Relaxed structures from a DFT study of Si on As's site at the Al core of the 90° Shockley partial in AlAs (F-43m)

They can include metastable forms and reference structures, such as a clean host or a free molecule. Learned potentials proposed many of the starting structures, and made any amorphous part.

The defect in the dipole's cell (Al288As287Si, charge -1), relaxed in r2SCAN:
576
Lattice="19.6482 -19.728 0.0167 22.0094 19.728 -0.0284 0 0 16.0645" pbc="T T T"
As 20.448 -16.853 0.018
Al 22.743 -16.016 0.025
As 15.681 -13.572 0.01
As 22.636 -13.555 0.017
Al 18.004 -12.743 0.015
Al 24.919 -12.681 0.009
As 10.991 -10.279 0.02
As 17.981 -10.277 0.011
As 24.899 -10.236 0.008
Al 20.304 -9.451 0.012
As 20.348 -6.988 0.009
As 27.234 -6.978 0.01
Al 15.72 -6.165 0.002
Al 22.669 -6.152 0.012
Al 29.549 -6.194 0.028
Al 8.662 -6.086 0.02
As 22.803 -3.69 0.01
As 29.61 -3.737 0.025
As 8.637 -3.601 0.025
Al 3.849 -2.86 0.018
Al 18.205 -2.885 0.004
Al 25.135 -2.854 0.016
As 18.526 -0.435 0.005
Al 1.134 0.42 0.025
Al 20.87 0.416 0.013
As 35.473 2.818 -0.011
As 7.642 2.93 0.001
As 21.166 2.869 0.002
Al 16.57 3.68 -0.007
Al 23.509 3.709 0.01
As 16.697 6.136 0
As 30.643 6.122 0.015
As 23.627 6.172 0.005
Al 19.007 6.97 -0.001
Al 25.965 6.989 0.013
Al 32.987 6.955 -0.002
As 12.156 9.445 -0.001
As 19.053 9.429 0.001
As 26.01 9.462 0.002
Al 14.471 10.205 0.007
Al 21.358 10.274 -0.004
Al 28.342 10.294 0.01
As 14.455 12.634 0.027
As 21.333 12.737 -0.012
As 28.342 12.774 -0.004
Al 23.643 13.569 -0.011
As 23.544 16.031 -0.021
As 3.491 -0.41 0.093
Al 8.226 0.522 0.076
Al 30.632 3.638 0.06
Al 31.94 -3.026 0.163
As 32.491 -0.621 0.554
As 34.791 -0.629 1.693
As 12.275 -3.654 1.921
As 14.967 -0.389 1.913
Al 10.982 0.65 1.857
As 16.977 -16.857 2.013
Al 19.286 -16.022 2.023
As 19.175 -13.563 2.021
As 26.064 -13.497 2.006
Al 14.473 -12.785 2.021
Al 21.483 -12.732 2.023
As 14.48 -10.299 2.017
As 21.458 -10.273 2.017
As 28.333 -10.24 2.009
Al 16.813 -9.462 2.021
Al 30.647 -9.486 2.02
Al 9.827 -9.423 2.034
Al 23.763 -9.429 2.02
As 30.638 -7.058 2.034
As 16.864 -6.989 2.021
As 23.805 -6.975 2.017
As 9.846 -6.926 2.029
Al 19.203 -6.165 2.018
Al 12.203 -6.124 1.979
Al 26.116 -6.146 2.02
As 19.338 -3.702 2.019
As 26.231 -3.691 2.023
As 5.083 -3.648 2.03
Al 35.152 -3.054 1.981
Al 21.684 -2.861 2.018
Al 28.555 -2.889 2.05
Al 14.664 -2.848 1.982
As 22.022 -0.41 2.004
As 28.862 -0.438 2.02
Al 17.348 0.406 1.965
Al 24.408 0.418 1.993
Al 39.323 0.415 1.984
As 4.245 2.88 2.011
As 17.696 2.853 1.993
As 24.682 2.874 2.003
As 10.888 3.05 2.008
Al 34.174 3.559 2.002
Al 20.022 3.694 2
Al 27.062 3.66 2.026
Al 6.49 3.791 1.995
Al 13.214 3.778 2.005
As 27.135 6.139 2.012
As 34.148 6.066 1.994
As 13.272 6.213 2.007
As 20.152 6.154 2.005
Al 29.484 6.945 2.042
Al 15.587 6.975 2.012
Al 22.471 6.995 2.008
Al 8.703 7.056 1.976
As 15.608 9.417 2.024
As 29.513 9.438 2.016
As 22.521 9.46 2.004
Al 17.904 10.251 2.008
Al 24.843 10.293 2.006
As 17.872 12.704 2.004
As 24.831 12.763 1.998
Al 20.161 13.55 1.994
Al 27.156 13.605 2.003
As 20.052 16.007 1.98
Al 22.339 16.849 1.981
As 22.012 19.304 1.988
Al 32.956 -6.347 2.068
Al 7.419 -2.777 2.051
Al 4.724 0.445 2.05
As 31.749 2.8 2.087
As 32.927 -3.951 2.153
As 7.171 -0.305 2.161
Al 31.156 0.391 2.31
As 11.752 -0.444 3.873
As 38.104 -0.422 3.926
Al 35.631 0.336 3.88
As 20.453 -16.854 4.027
Al 22.747 -16.016 4.039
As 15.668 -13.6 4.023
As 22.637 -13.558 4.03
Al 17.992 -12.759 4.026
Al 24.927 -12.71 4.032
As 10.992 -10.298 4.034
As 17.982 -10.292 4.022
As 24.899 -10.258 4.027
Al 20.303 -9.458 4.024
Al 13.319 -9.439 4.023
Al 27.199 -9.432 4.022
As 13.35 -6.95 4.014
As 20.355 -6.996 4.02
As 27.219 -6.992 4.029
Al 29.528 -6.206 4.041
Al 15.699 -6.136 4.02
Al 22.674 -6.149 4.024
Al 8.685 -6.042 4.042
As 36.283 -3.762 4.031
As 15.796 -3.658 4.022
As 22.812 -3.693 4.02
Al 3.82 -2.867 4.024
Al 18.175 -2.865 4.014
Al 25.142 -2.85 4.039
Al 11.169 -2.847 3.964
As 3.501 -0.41 4.007
As 18.45 -0.41 4.006
As 25.485 -0.407 4.024
Al 1.157 0.421 3.995
Al 14.05 0.415 4.028
Al 20.835 0.416 3.993
As 35.419 2.806 3.99
As 14.301 2.872 3.992
As 21.168 2.868 4
As 7.536 3.037 4.039
Al 16.607 3.69 4.012
Al 23.516 3.699 4.007
Al 37.76 3.656 3.984
As 16.71 6.144 4.019
As 23.632 6.168 4.008
As 9.837 6.297 3.994
Al 32.985 6.93 4.014
Al 12.15 7.036 4.016
Al 19.017 6.973 4.015
Al 25.97 6.99 4.013
As 19.054 9.429 4.011
As 12.152 9.467 4.017
As 26.018 9.466 4.009
Al 14.47 10.218 4.04
Al 21.357 10.272 4.011
Al 28.352 10.303 4.018
As 21.327 12.732 4.002
As 28.362 12.794 4.009
Al 16.721 13.515 4.017
Al 23.633 13.562 4.001
As 23.524 16.022 3.989
Al 18.881 16.864 3.975
As 29.567 -3.777 4.066
As 8.705 -3.522 4.056
Al 31.85 -2.96 4.13
As 32.283 -0.62 4.117
Al 27.873 0.36 4.143
As 28.208 2.831 4.052
Al 30.615 3.59 4.124
Al 9.805 3.875 4.054
As 30.644 6.088 4.066
As 14.452 12.646 4.07
Al 8.037 0.648 4.329
Al 10.32 0.639 5.511
Al 39.309 0.402 5.929
As 16.956 -16.868 6.021
Al 19.272 -16.036 6.032
As 19.168 -13.573 6.035
Al 14.496 -12.765 6.031
Al 21.477 -12.74 6.038
As 14.491 -10.288 6.025
As 21.453 -10.278 6.034
As 28.336 -10.232 6.033
Al 16.821 -9.459 6.026
Al 30.65 -9.465 6.041
Al 9.828 -9.431 6.041
Al 23.757 -9.43 6.031
As 16.869 -6.991 6.014
As 23.8 -6.976 6.033
As 30.649 -7.033 6.049
As 9.843 -6.934 6.044
Al 19.204 -6.166 6.021
Al 12.192 -6.098 6.033
Al 26.111 -6.142 6.035
As 5.016 -3.709 6.029
As 19.334 -3.706 6.009
As 26.23 -3.697 6.047
As 12.25 -3.605 6.046
Al 21.673 -2.864 6.016
Al 35.14 -2.912 6.037
Al 7.324 -2.824 6.049
As 34.887 -0.462 6.03
As 21.973 -0.413 5.992
Al 24.316 0.427 5.999
As 4.207 2.877 6.044
As 17.728 2.855 6.016
As 24.656 2.881 6.02
As 10.967 2.97 5.98
Al 34.233 3.623 6.036
Al 20.047 3.689 6.014
Al 27.027 3.693 6.033
Al 13.255 3.755 6.009
As 34.181 6.109 6.021
As 13.284 6.199 6.008
As 20.163 6.152 6.019
As 27.118 6.164 6.028
Al 15.593 6.981 6.031
Al 22.48 6.985 6.018
Al 8.696 7.061 6.013
As 15.613 9.422 6.045
As 22.517 9.448 6.016
As 29.507 9.446 6.03
Al 17.912 10.247 6.02
Al 24.836 10.271 6.017
As 17.883 12.695 6.012
As 24.806 12.735 6.009
Al 20.166 13.559 6.006
Al 27.125 13.561 6.012
As 20.053 16.02 5.985
Al 22.342 16.858 5.995
As 22.038 19.318 5.976
As 26.055 -13.501 6.057
Al 32.952 -6.26 6.089
As 32.919 -3.834 6.145
Al 14.66 -2.814 6.055
Al 28.53 -2.798 6.057
As 6.753 -0.42 6.133
As 29.105 -0.446 6.078
Al 4.483 0.416 6.081
Al 17.347 0.409 6.055
As 31.899 2.756 6.135
Al 6.462 3.78 6.069
Al 29.47 6.959 6.051
As 14.96 -0.36 6.155
Al 32.466 0.317 6.296
As 10.194 -0.424 7.745
Al 27.77 0.373 7.898
Al 36.026 0.399 7.943
As 20.43 -16.859 8.047
As 15.684 -13.572 8.043
Al 18.006 -12.745 8.044
Al 24.91 -12.682 8.049
As 17.982 -10.28 8.038
As 24.895 -10.235 8.043
Al 13.32 -9.46 8.033
Al 20.302 -9.452 8.04
Al 27.2 -9.417 8.037
As 13.371 -6.982 8.015
As 20.342 -6.99 8.035
As 27.229 -6.974 8.043
Al 15.719 -6.169 8.026
Al 22.66 -6.151 8.036
As 36.302 -3.797 8.013
As 15.85 -3.709 8.015
As 22.778 -3.693 8.034
Al 3.826 -2.867 8.049
Al 18.21 -2.881 8.024
Al 10.841 -2.808 7.956
Al 25.099 -2.848 8.025
As 18.561 -0.436 8.002
As 25.397 -0.401 8.022
As 38.333 -0.436 8.008
Al 20.88 0.419 8.006
As 28.176 2.835 8.037
As 35.479 2.827 8.039
As 7.621 2.883 8.031
As 21.179 2.871 8.026
As 14.398 3.018 8.021
Al 23.515 3.707 8.029
Al 37.797 3.693 8.018
Al 9.864 3.799 7.987
Al 16.684 3.758 8.028
As 9.844 6.238 7.998
As 16.752 6.197 8.035
As 23.627 6.169 8.032
Al 32.972 6.934 8.024
Al 12.153 7.009 8.016
Al 19.05 7.004 8.029
Al 25.96 6.983 8.038
As 12.154 9.443 8.019
As 25.998 9.45 8.032
As 19.07 9.454 8.03
Al 21.371 10.283 8.024
Al 28.328 10.265 8.039
As 21.333 12.742 8.016
As 28.304 12.734 8.026
Al 16.733 13.491 8.021
Al 23.639 13.566 8.018
As 23.528 16.024 8.007
Al 18.906 16.827 8.01
Al 22.72 -16.02 8.06
As 22.628 -13.558 8.05
As 10.985 -10.295 8.052
Al 29.542 -6.189 8.055
Al 8.615 -6.144 8.053
As 8.525 -3.684 8.061
As 29.595 -3.743 8.06
As 3.463 -0.418 8.127
Al 1.123 0.414 8.055
Al 7.914 0.405 8.112
Al 30.587 3.573 8.089
As 30.634 6.077 8.055
Al 14.461 10.233 8.05
As 14.441 12.672 8.082
Al 31.911 -3.024 8.216
Al 13.953 0.621 8.256
As 32.421 -0.616 8.689
Al 11.643 0.625 9.399
As 34.737 -0.616 9.763
As 12.266 -3.595 9.899
As 16.991 -16.851 10.047
As 26.06 -13.517 10.036
Al 14.471 -12.788 10.049
As 14.478 -10.305 10.044
As 21.453 -10.275 10.05
As 28.332 -10.248 10.034
Al 16.813 -9.468 10.047
Al 30.652 -9.502 10.042
As 30.648 -7.077 10.046
As 16.862 -6.998 10.044
As 23.788 -6.978 10.046
Al 19.197 -6.17 10.045
Al 26.098 -6.157 10.046
Al 12.198 -6.085 9.989
As 19.326 -3.707 10.045
As 26.185 -3.702 10.04
Al 35.154 -3.037 10.024
Al 21.663 -2.861 10.042
Al 14.705 -2.836 10.004
As 28.753 -0.451 9.982
As 15.265 -0.437 10.04
As 21.95 -0.408 10.045
Al 17.536 0.401 10.043
Al 24.288 0.439 10.021
Al 39.386 0.428 10.022
As 4.224 2.868 10.044
As 10.96 2.949 9.971
As 17.757 2.86 10.034
As 24.656 2.886 10.048
Al 34.182 3.564 10.034
Al 20.061 3.701 10.041
Al 27.035 3.683 10.046
Al 6.478 3.762 10.01
Al 13.226 3.81 10.003
As 34.138 6.067 10.029
As 13.292 6.242 10.035
As 20.174 6.16 10.038
Al 8.698 7.048 9.996
Al 15.604 6.993 10.04
Al 22.485 6.998 10.04
As 29.513 9.435 10.047
As 22.524 9.461 10.036
Al 17.916 10.254 10.04
Al 24.842 10.288 10.039
As 17.885 12.703 10.036
As 24.82 12.754 10.031
Al 20.174 13.547 10.03
Al 27.141 13.588 10.037
As 20.07 16.003 10.016
Al 22.355 16.847 10.022
Al 19.297 -16.02 10.061
As 19.177 -13.561 10.054
Al 21.484 -12.734 10.058
Al 9.828 -9.422 10.063
Al 23.756 -9.432 10.052
As 9.848 -6.925 10.055
Al 32.944 -6.302 10.133
As 5.048 -3.674 10.063
Al 28.5 -2.91 10.051
Al 7.371 -2.801 10.104
Al 4.664 0.425 10.116
As 27.123 6.155 10.051
Al 29.478 6.941 10.065
As 15.618 9.432 10.051
As 22.061 19.305 10.052
As 31.741 2.763 10.15
As 32.901 -3.875 10.252
As 7.042 -0.35 10.258
Al 31.018 0.386 10.426
As 11.791 -0.394 11.688
As 38.152 -0.425 11.945
Al 35.758 0.404 11.862
Al 27.186 -9.469 12.048
Al 13.319 -9.433 12.042
As 13.351 -6.946 12.018
Al 15.706 -6.152 12.048
As 29.484 -3.911 12.042
As 15.816 -3.686 12.043
Al 25.1 -2.865 12.049
Al 11.215 -2.775 11.969
As 25.364 -0.409 12.043
Al 14.084 0.382 11.997
Al 27.683 0.409 11.972
As 35.455 2.848 12.019
As 14.306 2.86 11.993
As 7.561 3.007 12.04
Al 16.606 3.681 12.026
Al 37.796 3.686 12.015
Al 9.836 3.835 11.97
As 16.719 6.137 12.041
As 9.845 6.269 11.994
Al 32.982 6.944 12.044
Al 12.149 7.038 12.032
Al 19.023 6.969 12.043
As 19.061 9.425 12.043
As 12.151 9.468 12.048
As 26.02 9.478 12.047
Al 21.363 10.269 12.045
Al 28.355 10.315 12.047
As 21.336 12.729 12.037
As 28.371 12.805 12.038
Al 16.735 13.501 12.047
Al 23.642 13.561 12.039
As 23.537 16.021 12.032
Al 18.9 16.849 12.006
As 20.461 -16.855 12.069
Al 22.756 -16.023 12.077
As 15.678 -13.579 12.054
As 22.635 -13.566 12.066
Al 18.002 -12.749 12.059
Al 24.925 -12.726 12.057
As 10.99 -10.289 12.066
As 17.981 -10.285 12.055
As 24.885 -10.277 12.056
Al 20.301 -9.456 12.056
As 20.344 -6.995 12.052
As 27.185 -7.036 12.053
Al 29.505 -6.324 12.055
Al 22.66 -6.154 12.053
Al 8.697 -6.024 12.067
As 36.303 -3.773 12.05
As 22.78 -3.696 12.052
As 8.737 -3.505 12.074
Al 3.833 -2.869 12.071
Al 18.19 -2.871 12.052
As 3.535 -0.411 12.119
As 18.537 -0.423 12.107
Al 1.192 0.424 12.07
Al 20.873 0.421 12.082
As 28.19 2.841 12.076
As 21.174 2.875 12.06
Al 23.511 3.716 12.055
As 30.637 6.101 12.099
As 23.632 6.181 12.053
Al 25.968 7.004 12.053
Al 14.472 10.209 12.066
As 14.463 12.638 12.097
Al 31.707 -3.048 12.249
Al 30.611 3.61 12.152
Al 8.096 0.619 12.331
As 31.174 -0.63 12.755
Al 10.436 0.66 13.418
As 28.893 -0.607 13.846
As 34.849 -0.485 13.892
Al 12.208 -6.108 14.044
As 12.28 -3.634 14.038
Al 28.479 -3.027 14.048
Al 35.14 -2.947 14.036
Al 39.323 0.414 13.97
As 10.944 3.015 13.959
Al 13.228 3.767 13.982
As 34.194 6.149 14.049
As 13.284 6.206 14.029
Al 8.712 7.042 14.019
Al 15.594 6.968 14.047
As 17.894 12.685 14.043
As 24.825 12.749 14.048
Al 20.174 13.553 14.04
Al 27.148 13.582 14.046
As 20.066 16.015 14.019
Al 22.353 16.857 14.033
As 22.04 19.315 14.02
As 16.968 -16.859 14.055
Al 19.285 -16.03 14.07
As 19.169 -13.569 14.07
As 26.067 -13.505 14.081
Al 14.511 -12.742 14.063
Al 21.478 -12.742 14.072
As 14.494 -10.269 14.052
As 21.446 -10.282 14.067
As 28.338 -10.249 14.058
Al 16.826 -9.452 14.062
Al 30.653 -9.484 14.078
Al 9.83 -9.417 14.075
Al 23.75 -9.445 14.062
As 30.646 -7.052 14.086
As 16.871 -6.988 14.054
As 23.778 -6.993 14.063
As 9.853 -6.92 14.071
Al 32.956 -6.302 14.112
Al 19.206 -6.167 14.062
Al 26.09 -6.192 14.065
As 5.064 -3.682 14.069
As 19.338 -3.708 14.057
As 26.161 -3.744 14.064
Al 14.67 -2.86 14.063
Al 21.678 -2.865 14.067
Al 7.391 -2.811 14.085
As 14.973 -0.405 14.125
As 21.998 -0.414 14.081
Al 17.359 0.408 14.097
Al 24.329 0.441 14.073
As 4.243 2.878 14.079
As 17.694 2.854 14.056
As 24.655 2.891 14.066
Al 20.024 3.691 14.062
Al 27.019 3.701 14.063
Al 34.272 3.679 14.063
Al 6.499 3.78 14.065
As 20.153 6.152 14.059
As 27.12 6.17 14.065
Al 22.473 6.99 14.06
Al 29.467 6.983 14.083
As 15.62 9.406 14.066
As 22.52 9.454 14.055
As 29.508 9.465 14.062
Al 17.916 10.237 14.05
Al 24.842 10.283 14.056
As 32.923 -3.87 14.166
Al 4.601 0.428 14.164
As 31.939 2.826 14.161
As 6.93 -0.389 14.254
Al 32.617 0.435 14.4
Si 10.971 -0.312 15.72
Al 35.969 0.378 15.88
As 13.373 -6.978 16.048
As 36.3 -3.8 16.025
Al 11.013 -2.765 16.011
As 25.55 -0.408 16.012
As 38.287 -0.438 16.003
Al 27.949 0.415 16.016
Al 13.665 0.499 16.021
As 14.231 2.904 16.035
As 28.232 2.863 16.043
Al 37.794 3.689 16.048
Al 9.871 3.84 15.985
As 9.854 6.266 16.033
Al 12.163 7.013 16.045
Al 16.734 13.485 16.042
Al 18.901 16.827 16.028
Al 13.328 -9.452 16.068
Al 27.207 -9.425 16.066
As 15.842 -3.703 16.061
